Relaxed structures from a DFT study of the reaction O-WCl4* + ZnEt2 → O-WEtCl3* + ZnEtCl (ligand swap with a co-reactant; following O-H* + WCl5 → O-WCl4* + HCl; the grafted W is bonded to one O and one OH of the surface) on α-cristobalite SiO2(101) with 4.9 single silanols per nm²

They can include metastable forms and reference structures, such as a clean host or a free molecule. Learned potentials proposed many of the starting structures, and made any amorphous part.

A slab (C4Cl4H25O64Si32WZn, net moment 1 μB), relaxed in r2SCAN+rVV10 with the first 40 atoms held:
131
Lattice="12.8567 0 0 -2.0524 12.6918 0 0 0 27.5" pbc="T T F"
H 7.08 2.814 6
H 3.353 5.987 6
H -0.375 9.16 6
H 8.755 12.333 6
H 1.73 0.184 6.474
H 10.859 3.357 6.474
H 7.132 6.53 6.474
H 3.405 9.703 6.474
O 5.86 1.102 7.332
O 2.133 4.275 7.332
O 11.262 7.448 7.332
O 7.535 10.621 7.332
Si 6.589 2.542 7.355
Si 2.862 5.715 7.355
Si -0.866 8.888 7.355
Si 8.264 12.061 7.355
Si 2.254 0.295 7.843
O 9.267 0.518 7.773
Si 11.383 3.467 7.843
O 5.539 3.691 7.773
Si 7.656 6.64 7.843
O 1.812 6.864 7.773
Si 3.929 9.813 7.843
O 10.941 10.037 7.773
O 0 2.816 7.898
O 9.129 5.989 7.898
O 5.402 9.162 7.898
O 1.675 12.335 7.898
Si 5.232 0.017 8.345
O 2.383 1.84 8.29
Si 1.505 3.19 8.345
O 11.512 5.013 8.29
Si 10.634 6.363 8.345
O 7.785 8.186 8.29
Si 6.907 9.536 8.345
O 4.058 11.358 8.29
O 7.806 2.577 8.414
O 4.078 5.75 8.414
O 0.351 8.923 8.414
O 9.481 12.096 8.414
Si 1.645 8.062 8.845
Si 9.104 1.717 8.862
O 10.407 2.671 8.865
Si 5.376 4.894 8.86
O 6.682 5.845 8.863
O 2.951 9.017 8.867
Si 10.786 11.238 8.857
O -0.775 12.201 8.86
O 5.211 0.671 9.822
O 1.521 3.853 9.806
O 10.631 6.993 9.831
O 6.983 10.171 9.82
O 1.398 7.467 10.324
O 8.905 1.154 10.371
O 5.17 4.367 10.375
O 10.67 10.668 10.366
O 0.035 2.201 11.211
Si 0.823 3.616 11.232
O 5.526 8.472 11.191
Si 6.309 9.889 11.249
Si 4.559 0.451 11.276
O 9.217 5.324 11.288
Si 9.977 6.758 11.287
O 1.706 11.731 11.277
O -0.198 4.825 11.544
O 5.255 11.089 11.525
O 8.963 7.966 11.632
O 3.564 1.652 11.666
Si 1.906 7.671 11.843
Si 9.364 1.334 11.92
Si 5.632 4.564 11.92
Si 11.083 10.919 11.918
O 3.386 7.058 12.005
O 7.102 3.95 12.137
O 10.852 0.769 12.158
O 2.04 9.249 12.174
O 9.428 2.89 12.339
O 1.985 3.662 12.346
Si 4.904 7.498 12.329
O -0.305 10.333 12.286
O -1.669 12.494 12.251
O 5.767 0.402 12.351
Si 12.399 1.172 12.374
Si 8.645 4.302 12.419
O 5.737 6.119 12.357
O 11.152 6.799 12.399
O 7.421 9.921 12.413
Si 1.267 10.637 12.38
Si -0.4 5.912 12.73
Si 5.002 12.194 12.669
O 8.336 0.464 12.845
Si 3.286 2.81 12.78
O 0.887 6.895 12.83
Si 8.775 9.095 12.793
O 9.998 10.152 12.821
O 4.587 3.762 12.856
O 5.035 8.369 13.702
O -0.215 1.889 13.816
O 1.779 11.259 13.831
O 8.815 4.998 13.879
H 4.949 10.348 13.968
O 4.589 11.261 14.006
O -0.707 5.139 14.13
H 0.686 1.838 14.171
O 2.817 2.177 14.194
H -0.378 4.235 14.229
H 9.702 5.023 14.258
H 8.449 7.501 14.344
O 8.648 8.437 14.254
H 3.086 5.633 14.372
H 4.401 8.18 14.415
H 3.473 1.749 14.765
H -1.053 8.183 14.965
C 3.291 5.486 15.437
Cl 2.535 8.897 15.398
W 2.771 11.273 15.403
Cl 5.284 0.872 15.472
H 3.969 4.63 15.517
H 3.846 6.36 15.788
H 1.552 4.325 15.967
C -0.865 7.882 16.005
H 10.388 6.398 16.11
Zn 0.621 6.64 16.054
C 2.004 5.288 16.243
H -0.579 8.802 16.525
C 10.709 7.312 16.621
H 9.875 8.017 16.57
Cl 1.044 11.477 16.829
Cl 4.423 10.928 16.938
H 2.253 5.189 17.306
H 10.849 7.046 17.672

A slab (C4Cl4H25O64Si32WZn, net moment 1 μB), relaxed in r2SCAN+rVV10 with the first 40 atoms held:
131
Lattice="12.8567 0 0 -2.0524 12.6918 0 0 0 27.5" pbc="T T F"
H 7.08 2.814 6
H 3.353 5.987 6
H -0.375 9.16 6
H 8.755 12.333 6
H 1.73 0.184 6.474
H 10.859 3.357 6.474
H 7.132 6.53 6.474
H 3.405 9.703 6.474
O 5.86 1.102 7.332
O 2.133 4.275 7.332
O 11.262 7.448 7.332
O 7.535 10.621 7.332
Si 6.589 2.542 7.355
Si 2.862 5.715 7.355
Si -0.866 8.888 7.355
Si 8.264 12.061 7.355
Si 2.254 0.295 7.843
O 9.267 0.518 7.773
Si 11.383 3.467 7.843
O 5.539 3.691 7.773
Si 7.656 6.64 7.843
O 1.812 6.864 7.773
Si 3.929 9.813 7.843
O 10.941 10.037 7.773
O 0 2.816 7.898
O 9.129 5.989 7.898
O 5.402 9.162 7.898
O 1.675 12.335 7.898
Si 5.232 0.017 8.345
O 2.383 1.84 8.29
Si 1.505 3.19 8.345
O 11.512 5.013 8.29
Si 10.634 6.363 8.345
O 7.785 8.186 8.29
Si 6.907 9.536 8.345
O 4.058 11.358 8.29
O 7.806 2.577 8.414
O 4.078 5.75 8.414
O 0.351 8.923 8.414
O 9.481 12.096 8.414
Si 1.653 8.064 8.849
Si 9.103 1.715 8.859
O 10.405 2.673 8.865
Si 5.377 4.893 8.858
O 6.681 5.846 8.863
O 2.95 9.026 8.863
Si 10.784 11.238 8.856
O -0.776 12.2 8.86
O 5.213 0.685 9.816
O 1.497 3.853 9.809
O 10.613 6.989 9.836
O 6.964 10.208 9.8
O 1.482 7.476 10.344
O 8.907 1.126 10.357
O 5.177 4.35 10.368
O 10.657 10.655 10.362
Si 0.793 3.665 11.241
O 5.474 8.529 11.158
Si 6.253 9.947 11.211
Si 4.532 0.512 11.263
O -0.025 2.267 11.255
O 9.174 5.379 11.34
Si 9.952 6.8 11.297
O 1.632 11.821 11.271
O -0.189 4.91 11.547
O 5.2 11.144 11.49
O 3.571 1.748 11.621
O 8.959 8.036 11.62
Si 9.352 1.334 11.905
Si 5.635 4.579 11.909
Si 1.943 7.756 11.872
Si 11.068 10.94 11.907
O 2.039 9.349 12.13
O 10.832 0.763 12.182
O 7.09 3.944 12.165
O 3.417 7.187 12.172
O -1.682 12.522 12.191
O 9.429 2.901 12.265
O 5.775 6.148 12.273
O -0.327 10.359 12.299
O 5.726 0.443 12.354
Si 12.375 1.188 12.387
O 1.958 3.708 12.353
Si 8.638 4.299 12.437
O 11.129 6.858 12.41
Si 4.976 7.541 12.354
O 7.381 10.005 12.36
Si 1.237 10.713 12.374
Si -0.396 6.004 12.726
Si 4.962 12.231 12.656
O 8.303 0.491 12.835
Si 3.273 2.867 12.769
O 0.876 7.004 12.828
Si 8.719 9.178 12.753
O 9.983 10.182 12.833
O 4.559 3.841 12.864
O 5.279 8.331 13.753
O 1.74 11.338 13.822
O -0.221 1.828 13.855
O 8.839 4.892 13.93
H 4.918 10.379 13.984
O 4.551 11.288 13.986
O -0.696 5.267 14.148
H 6.161 8.21 14.138
H 0.695 1.816 14.173
O 2.813 2.188 14.163
O 8.326 8.532 14.184
H 9.738 4.918 14.275
H -0.175 4.493 14.388
H 2.594 5.326 14.359
H 3.481 1.764 14.728
H 8.988 8.126 14.756
H -1.11 8.516 14.752
Cl 2.548 8.968 15.324
C 2.955 5.482 15.379
H 3.573 6.383 15.353
W 2.74 11.306 15.394
Cl 5.258 0.918 15.475
H 3.615 4.643 15.621
H 10.159 6.886 15.848
C -0.982 8.251 15.809
Zn 0.481 6.987 15.996
H -0.687 9.18 16.308
C 1.804 5.619 16.381
C 10.551 7.751 16.399
H 9.777 8.53 16.428
H 1.276 4.659 16.469
Cl 1.027 11.514 16.84
Cl 4.407 10.982 16.925
H 2.21 5.809 17.38
H 10.659 7.414 17.432

A slab (C4Cl4H25O64Si32WZn, net moment 1 μB), relaxed in r2SCAN+rVV10 with the first 40 atoms held:
131
Lattice="12.8567 0 0 -2.0524 12.6918 0 0 0 27.5" pbc="T T F"
H 7.08 2.814 6
H 3.353 5.987 6
H -0.375 9.16 6
H 8.755 12.333 6
H 1.73 0.184 6.474
H 10.859 3.357 6.474
H 7.132 6.53 6.474
H 3.405 9.703 6.474
O 5.86 1.102 7.332
O 2.133 4.275 7.332
O 11.262 7.448 7.332
O 7.535 10.621 7.332
Si 6.589 2.542 7.355
Si 2.862 5.715 7.355
Si -0.866 8.888 7.355
Si 8.264 12.061 7.355
Si 2.254 0.295 7.843
O 9.267 0.518 7.773
Si 11.383 3.467 7.843
O 5.539 3.691 7.773
Si 7.656 6.64 7.843
O 1.812 6.864 7.773
Si 3.929 9.813 7.843
O 10.941 10.037 7.773
O 0 2.816 7.898
O 9.129 5.989 7.898
O 5.402 9.162 7.898
O 1.675 12.335 7.898
Si 5.232 0.017 8.345
O 2.383 1.84 8.29
Si 1.505 3.19 8.345
O 11.512 5.013 8.29
Si 10.634 6.363 8.345
O 7.785 8.186 8.29
Si 6.907 9.536 8.345
O 4.058 11.358 8.29
O 7.806 2.577 8.414
O 4.078 5.75 8.414
O 0.351 8.923 8.414
O 9.481 12.096 8.414
Si 1.654 8.063 8.849
Si 9.103 1.717 8.861
O 10.406 2.673 8.866
Si 5.373 4.893 8.853
O 6.683 5.841 8.865
O 2.95 9.027 8.863
Si 10.785 11.238 8.859
O -0.775 12.199 8.86
O 5.222 0.682 9.816
O 1.504 3.859 9.804
O 10.622 6.961 9.849
O 6.974 10.203 9.802
O 1.49 7.468 10.339
O 8.905 1.152 10.37
O 5.127 4.345 10.352
O 10.656 10.672 10.372
O 0.02 2.228 11.231
Si 0.817 3.641 11.238
O 5.534 8.475 11.152
Si 6.282 9.909 11.217
Si 4.552 0.482 11.265
Si 9.997 6.766 11.327
O 1.663 11.785 11.257
O 9.203 5.352 11.381
O 5.21 11.086 11.507
O 3.577 1.7 11.643
O -0.188 4.859 11.568
O 9 7.999 11.649
Si 9.353 1.319 11.922
Si 5.63 4.534 11.88
Si 1.969 7.733 11.865
Si 11.081 10.93 11.919
O 7.086 3.865 12.032
O 3.449 7.164 12.143
O 2.063 9.324 12.135
O 10.846 0.767 12.164
O -1.676 12.506 12.246
O 1.991 3.687 12.338
O 5.797 6.092 12.282
Si 5.009 7.496 12.346
O -0.309 10.344 12.283
O 5.751 0.407 12.35
Si 12.39 1.184 12.381
O 9.406 2.869 12.368
Si 8.6 4.27 12.424
O 11.179 6.817 12.43
O 7.415 9.977 12.361
Si 1.257 10.686 12.367
Si 4.977 12.185 12.663
O 8.325 0.438 12.837
Si 3.286 2.833 12.777
Si -0.345 5.958 12.755
O 0.914 6.977 12.821
Si 8.747 9.147 12.768
O 10.008 10.156 12.846
O 4.59 3.785 12.865
O 5.307 8.29 13.745
O -0.23 1.885 13.831
O 1.753 11.315 13.815
O 8.73 4.966 13.883
H 4.923 10.344 13.996
O 4.564 11.256 13.999
H 6.195 8.184 14.122
H 0.68 1.868 14.169
O 2.805 2.175 14.174
H -0.407 4.263 14.233
O -0.489 5.223 14.192
O 8.343 8.51 14.201
H 2.75 5.308 14.375
H 3.461 1.738 14.743
H 8.596 4.435 14.671
H 8.987 8.012 14.72
H -0.903 8.45 14.896
Cl 2.567 8.938 15.321
C 3.138 5.444 15.388
H 3.717 6.371 15.378
W 2.738 11.268 15.396
Cl 5.245 0.891 15.477
H 10.301 6.677 15.511
H 3.841 4.625 15.578
C -0.88 8.022 15.907
Zn 0.604 6.775 16.059
C 10.613 7.417 16.257
C 2.013 5.494 16.425
H 9.831 8.183 16.36
H 1.535 4.508 16.492
H -0.666 8.865 16.572
Cl 1.01 11.466 16.825
Cl 4.398 10.97 16.943
H 10.625 6.891 17.215
H 2.432 5.685 17.418

A slab (C4Cl4H25O64Si32WZn, net moment 1 μB), relaxed in r2SCAN+rVV10 with the first 40 atoms held:
131
Lattice="12.8567 0 0 -2.0524 12.6918 0 0 0 27.5" pbc="T T F"
H 7.08 2.814 6
H 3.353 5.987 6
H -0.375 9.16 6
H 8.755 12.333 6
H 1.73 0.184 6.474
H 10.859 3.357 6.474
H 7.132 6.53 6.474
H 3.405 9.703 6.474
O 5.86 1.102 7.332
O 2.133 4.275 7.332
O 11.262 7.448 7.332
O 7.535 10.621 7.332
Si 6.589 2.542 7.355
Si 2.862 5.715 7.355
Si -0.866 8.888 7.355
Si 8.264 12.061 7.355
Si 2.254 0.294 7.843
O 9.266 0.518 7.774
Si 11.383 3.467 7.843
O 5.539 3.691 7.774
Si 7.656 6.64 7.843
O 1.812 6.864 7.774
Si 3.929 9.813 7.843
O 10.942 10.037 7.774
O 0 2.816 7.898
O 9.129 5.989 7.898
O 5.402 9.162 7.898
O 1.675 12.335 7.898
Si 5.232 0.017 8.345
O 2.383 1.84 8.29
Si 1.505 3.19 8.345
O 11.512 5.013 8.29
Si 10.634 6.363 8.345
O 7.785 8.186 8.29
Si 6.907 9.536 8.345
O 4.058 11.358 8.29
O 7.806 2.577 8.414
O 4.078 5.75 8.414
O 0.351 8.923 8.414
O 9.48 12.096 8.414
Si 1.645 8.062 8.846
Si 9.104 1.717 8.862
O 10.407 2.671 8.865
Si 5.376 4.894 8.859
O 6.682 5.845 8.864
O 2.951 9.017 8.867
Si 10.786 11.239 8.857
O -0.775 12.201 8.86
O 5.211 0.673 9.821
O 1.525 3.853 9.806
O 10.629 6.994 9.831
O 6.985 10.169 9.821
O 1.399 7.468 10.326
O 8.905 1.154 10.371
O 5.169 4.366 10.374
O 10.67 10.67 10.366
O 0.031 2.207 11.211
Si 0.822 3.62 11.23
O 5.521 8.477 11.192
Si 4.558 0.454 11.276
O 9.215 5.329 11.292
Si 9.976 6.763 11.288
Si 6.309 9.89 11.25
O 1.705 11.734 11.278
O -0.196 4.832 11.536
O 5.258 11.093 11.525
O 8.963 7.973 11.632
O 3.565 1.656 11.667
Si 1.905 7.672 11.846
Si 9.364 1.337 11.92
Si 5.631 4.564 11.918
Si 11.083 10.924 11.917
O 3.384 7.059 12.009
O 7.1 3.948 12.135
O 10.852 0.771 12.16
O 2.039 9.251 12.177
O -1.667 12.5 12.248
O 9.428 2.893 12.335
O 1.982 3.664 12.348
Si 4.904 7.499 12.328
O -0.305 10.337 12.287
O 5.767 0.404 12.35
Si 12.398 1.176 12.373
Si 8.643 4.304 12.421
O 5.739 6.121 12.35
O 11.153 6.805 12.398
O 7.418 9.917 12.418
Si 1.266 10.64 12.38
Si -0.401 5.913 12.727
Si 5.003 12.197 12.669
O 8.335 0.469 12.846
Si 3.285 2.814 12.781
O 0.886 6.897 12.834
Si 8.777 9.1 12.795
O 9.996 10.161 12.82
O 4.585 3.768 12.857
O 5.039 8.364 13.705
O -0.216 1.892 13.816
O 1.779 11.262 13.83
O 8.806 4.99 13.884
H 4.948 10.351 13.967
O 4.588 11.264 14.005
O -0.715 5.133 14.12
H 0.685 1.842 14.171
O 2.819 2.182 14.196
H -0.384 4.23 14.217
H 9.693 5.022 14.264
O 8.674 8.442 14.258
H 3.23 5.761 14.423
H 8.445 7.514 14.354
H 4.415 8.162 14.423
H 3.478 1.756 14.767
H -1.037 8.188 15.017
Cl 2.532 8.902 15.399
W 2.771 11.276 15.401
Cl 5.29 0.873 15.465
H 4.058 4.69 15.547
C 3.366 5.537 15.486
H 1.618 4.314 15.779
H 3.873 6.393 15.942
Zn 0.638 6.601 16.036
C -0.854 7.837 16.041
H 10.401 6.348 16.075
C 2.03 5.25 16.177
C 10.718 7.24 16.626
H 9.883 7.946 16.6
H -0.57 8.731 16.606
Cl 1.046 11.487 16.828
Cl 4.422 10.929 16.939
H 2.208 5.052 17.24
H 10.852 6.93 17.665

A slab (C2Cl3H20O64Si32W, net moment 1 μB), relaxed in r2SCAN+rVV10 with the first 40 atoms held:
122
Lattice="12.8567 0 0 -2.0524 12.6918 0 0 0 27.5" pbc="T T F"
H 7.08 2.814 6
H 3.353 5.987 6
H -0.375 9.16 6
H 8.755 12.333 6
H 1.73 0.184 6.474
H 10.859 3.357 6.474
H 7.132 6.53 6.474
H 3.405 9.703 6.474
O 5.86 1.102 7.332
O 2.133 4.275 7.332
O 11.262 7.448 7.332
O 7.535 10.621 7.332
Si 6.589 2.542 7.355
Si 2.862 5.715 7.355
Si -0.866 8.888 7.355
Si 8.264 12.061 7.355
Si 2.254 0.295 7.843
O 9.267 0.518 7.773
Si 11.383 3.467 7.843
O 5.539 3.691 7.773
Si 7.656 6.64 7.843
O 1.812 6.864 7.773
Si 3.929 9.813 7.843
O 10.941 10.037 7.773
O 0 2.816 7.898
O 9.129 5.989 7.898
O 5.402 9.162 7.898
O 1.675 12.335 7.898
Si 5.232 0.017 8.345
O 2.383 1.84 8.29
Si 1.505 3.19 8.345
O 11.512 5.013 8.29
Si 10.634 6.363 8.345
O 7.785 8.186 8.29
Si 6.907 9.536 8.345
O 4.058 11.358 8.29
O 7.806 2.577 8.414
O 4.078 5.75 8.414
O 0.351 8.923 8.414
O 9.481 12.096 8.414
Si 1.652 8.062 8.848
Si 9.106 1.718 8.858
O 10.407 2.675 8.863
Si 5.378 4.893 8.856
O 6.68 5.848 8.862
O 2.948 9.026 8.863
Si 10.782 11.238 8.854
O -0.775 12.195 8.863
O 5.215 0.658 9.831
O 1.493 3.857 9.808
O 10.641 7.01 9.822
O 6.949 10.185 9.815
O 1.478 7.451 10.33
O 8.925 1.151 10.362
O 5.19 4.339 10.364
O 10.615 10.658 10.355
Si 0.804 3.652 11.245
O 5.412 8.578 11.214
Si 6.231 9.974 11.236
Si 4.549 0.502 11.291
O 0.035 2.226 11.26
O 9.158 5.382 11.254
Si 9.947 6.797 11.258
O 1.633 11.818 11.317
O 5.233 11.212 11.508
O 3.587 1.752 11.623
O -0.221 4.86 11.562
O 8.938 8.022 11.566
Si 9.367 1.377 11.909
Si 5.643 4.595 11.902
Si 1.921 7.72 11.865
Si 11.036 10.906 11.901
O 2.025 9.317 12.107
O 10.844 0.797 12.196
O 7.101 3.973 12.185
O 5.778 6.17 12.233
O 3.39 7.146 12.181
O -0.356 10.301 12.234
O -1.7 12.478 12.231
O 9.459 2.948 12.265
O 1.978 3.728 12.348
O 5.721 0.456 12.403
Si 12.397 1.173 12.4
Si 8.654 4.339 12.399
O 11.097 6.836 12.396
Si 4.939 7.54 12.375
O 7.368 9.987 12.39
Si 1.204 10.666 12.358
Si -0.43 5.975 12.725
Si 8.698 9.126 12.731
Si 4.988 12.272 12.71
O 8.309 0.576 12.842
Si 3.29 2.879 12.759
O 0.842 6.968 12.8
O 9.96 10.135 12.831
O 4.569 3.864 12.866
O 5.216 8.248 13.817
O -0.182 1.821 13.864
O 8.911 5.021 13.856
O 1.598 11.22 13.863
H 0.749 1.865 14.135
O -0.774 5.258 14.145
O 8.356 8.387 14.14
O 4.66 11.411 14.067
O 2.826 2.217 14.161
H 9.818 4.968 14.188
H 6.112 8.15 14.17
H 5.107 10.558 14.16
H 8.753 7.525 14.307
H -0.282 4.471 14.397
H 3.445 1.693 14.702
Cl 2.045 8.686 15.313
H -0.773 10.342 15.31
H -0.636 12.103 15.407
W 2.342 10.977 15.536
Cl 4.753 0.597 15.865
C -0.626 11.181 15.991
H -1.478 11.211 16.675
C 0.673 11.034 16.795
Cl 4.035 10.572 16.992
H 0.655 10.105 17.371
H 0.797 11.878 17.479

A slab (C2Cl3H20O64Si32W, net moment 1 μB), relaxed in r2SCAN+rVV10 with the first 40 atoms held:
122
Lattice="12.8567 0 0 -2.0524 12.6918 0 0 0 27.5" pbc="T T F"
H 7.08 2.814 6
H 3.353 5.987 6
H -0.375 9.16 6
H 8.755 12.333 6
H 1.73 0.184 6.474
H 10.859 3.357 6.474
H 7.132 6.53 6.474
H 3.405 9.703 6.474
O 5.86 1.102 7.332
O 2.133 4.275 7.332
O 11.262 7.448 7.332
O 7.535 10.621 7.332
Si 6.589 2.542 7.355
Si 2.862 5.715 7.355
Si -0.866 8.888 7.355
Si 8.264 12.061 7.355
Si 2.254 0.295 7.843
O 9.267 0.518 7.773
Si 11.383 3.467 7.843
O 5.539 3.691 7.773
Si 7.656 6.64 7.843
O 1.812 6.864 7.773
Si 3.929 9.813 7.843
O 10.941 10.037 7.773
O 0 2.816 7.898
O 9.129 5.989 7.898
O 5.402 9.162 7.898
O 1.675 12.335 7.898
Si 5.232 0.017 8.345
O 2.383 1.84 8.29
Si 1.505 3.19 8.345
O 11.512 5.013 8.29
Si 10.634 6.363 8.345
O 7.785 8.186 8.29
Si 6.907 9.536 8.345
O 4.058 11.358 8.29
O 7.806 2.577 8.414
O 4.078 5.75 8.414
O 0.351 8.923 8.414
O 9.481 12.096 8.414
Si 1.652 8.063 8.848
Si 9.106 1.718 8.858
O 10.407 2.675 8.863
Si 5.378 4.893 8.856
O 6.68 5.848 8.862
O 2.948 9.026 8.862
Si 10.782 11.238 8.854
O -0.775 12.195 8.862
O 5.214 0.66 9.83
O 1.493 3.856 9.808
O 10.638 7.009 9.823
O 6.952 10.187 9.814
O 1.479 7.453 10.332
O 8.922 1.15 10.362
O 5.19 4.341 10.365
O 10.619 10.658 10.356
Si 0.799 3.656 11.244
O 5.41 8.581 11.209
Si 6.23 9.977 11.231
Si 4.544 0.506 11.288
O 0.022 2.234 11.26
O 9.154 5.385 11.259
Si 9.944 6.8 11.26
O 1.625 11.824 11.312
O 5.231 11.215 11.496
O 3.586 1.757 11.621
O -0.22 4.87 11.558
O 8.937 8.027 11.566
Si 9.36 1.376 11.91
Si 5.639 4.6 11.903
Si 1.918 7.728 11.867
Si 11.035 10.913 11.903
O 2.02 9.324 12.105
O 10.837 0.797 12.199
O 7.096 3.978 12.191
O 5.774 6.175 12.234
O 3.388 7.155 12.187
O -0.359 10.312 12.247
O -1.705 12.486 12.226
O 9.451 2.947 12.264
O 5.716 0.454 12.4
Si 12.389 1.179 12.399
O 1.969 3.726 12.351
Si 8.65 4.34 12.403
O 11.095 6.84 12.398
Si 4.938 7.547 12.374
O 7.364 9.991 12.387
Si 1.202 10.676 12.36
Si -0.431 5.98 12.725
Si 8.695 9.133 12.729
Si 4.982 12.268 12.703
O 8.302 0.572 12.842
Si 3.286 2.882 12.759
O 0.839 6.977 12.803
O 9.955 10.143 12.831
O 4.561 3.871 12.865
O 5.221 8.261 13.812
O -0.189 1.826 13.863
O 8.91 5.018 13.86
O 1.611 11.236 13.859
H 0.741 1.863 14.138
O -0.772 5.258 14.142
O 8.348 8.395 14.139
H 5.088 10.528 14.127
O 4.651 11.39 14.051
O 2.829 2.217 14.162
H 9.817 4.966 14.192
H 6.118 8.163 14.163
H 8.758 7.542 14.318
H -0.28 4.47 14.39
H 3.462 1.706 14.701
Cl 2.072 8.721 15.323
H -0.811 10.715 15.325
W 2.39 11.013 15.521
H -0.425 12.431 15.503
Cl 4.828 0.635 15.816
C -0.536 11.489 16.043
H -1.364 11.605 16.747
C 0.742 11.116 16.806
Cl 4.077 10.607 16.986
H 0.617 10.158 17.316
H 0.974 11.887 17.547

A slab (C2Cl3H20O64Si32W, net moment 1 μB), relaxed in r2SCAN+rVV10 with the first 40 atoms held:
122
Lattice="12.8567 0 0 -2.0524 12.6918 0 0 0 27.5" pbc="T T F"
H 7.08 2.814 6
H 3.353 5.987 6
H -0.375 9.16 6
H 8.755 12.333 6
H 1.73 0.184 6.474
H 10.859 3.357 6.474
H 7.132 6.53 6.474
H 3.405 9.703 6.474
O 5.86 1.102 7.332
O 2.133 4.275 7.332
O 11.262 7.448 7.332
O 7.535 10.621 7.332
Si 6.589 2.542 7.355
Si 2.862 5.715 7.355
Si -0.866 8.888 7.355
Si 8.264 12.061 7.355
Si 2.254 0.295 7.843
O 9.267 0.518 7.773
Si 11.383 3.467 7.843
O 5.539 3.691 7.773
Si 7.656 6.64 7.843
O 1.812 6.864 7.773
Si 3.929 9.813 7.843
O 10.941 10.037 7.773
O 0 2.816 7.898
O 9.129 5.989 7.898
O 5.402 9.162 7.898
O 1.675 12.335 7.898
Si 5.232 0.017 8.345
O 2.383 1.84 8.29
Si 1.505 3.19 8.345
O 11.512 5.013 8.29
Si 10.634 6.363 8.345
O 7.785 8.186 8.29
Si 6.907 9.536 8.345
O 4.058 11.358 8.29
O 7.806 2.577 8.414
O 4.078 5.75 8.414
O 0.351 8.923 8.414
O 9.481 12.096 8.414
Si 1.652 8.062 8.849
Si 9.106 1.719 8.858
O 10.407 2.675 8.863
Si 5.378 4.893 8.856
O 6.68 5.848 8.862
O 2.948 9.026 8.862
Si 10.782 11.238 8.854
O -0.775 12.195 8.863
O 5.213 0.656 9.831
O 1.497 3.855 9.809
O 10.64 7.01 9.822
O 6.95 10.186 9.815
O 1.478 7.455 10.334
O 8.922 1.152 10.362
O 5.19 4.337 10.362
O 10.616 10.658 10.355
Si 0.803 3.652 11.245
O 5.404 8.585 11.213
Si 6.228 9.978 11.233
Si 4.545 0.505 11.29
O 0.027 2.23 11.256
O 9.155 5.386 11.255
Si 9.946 6.799 11.258
O 1.629 11.821 11.324
O 5.233 11.221 11.498
O 3.585 1.756 11.62
O -0.217 4.865 11.558
O 8.938 8.025 11.565
Si 9.364 1.38 11.908
Si 5.641 4.598 11.9
Si 1.918 7.724 11.87
Si 11.032 10.911 11.902
O 2.019 9.32 12.116
O 10.839 0.798 12.194
O 7.099 3.977 12.187
O 5.776 6.174 12.224
O 3.388 7.151 12.188
O -0.362 10.307 12.242
O -1.704 12.483 12.228
O 9.456 2.951 12.263
O 5.717 0.46 12.403
Si 12.392 1.178 12.396
O 1.971 3.72 12.356
Si 8.652 4.342 12.399
O 11.096 6.837 12.396
Si 4.938 7.544 12.375
O 7.362 9.989 12.389
Si 1.197 10.67 12.364
Si -0.431 5.975 12.725
Si 8.693 9.13 12.729
Si 4.985 12.276 12.703
O 8.305 0.579 12.842
Si 3.291 2.879 12.761
O 0.839 6.971 12.805
O 9.952 10.142 12.83
O 4.565 3.87 12.863
O 5.224 8.247 13.817
O -0.188 1.83 13.859
O 8.91 5.023 13.856
O 1.592 11.224 13.871
H 0.739 1.848 14.146
O -0.774 5.25 14.141
O 8.349 8.389 14.137
O 4.65 11.409 14.055
O 2.845 2.211 14.165
H 9.817 4.97 14.188
H 6.122 8.152 14.164
H 5.113 10.566 14.163
H 8.751 7.531 14.309
H -0.297 4.448 14.375
H 3.474 1.7 14.706
Cl 2.111 8.692 15.346
W 2.373 10.993 15.526
Cl 4.787 0.605 15.899
H -0.077 10.401 16.217
C 0.647 11.059 16.709
H 0.262 12.082 16.691
Cl 4.101 10.599 16.962
H 1.254 9.577 18.19
C 0.868 10.595 18.153
H -0.085 10.617 18.687
H 1.565 11.246 18.68
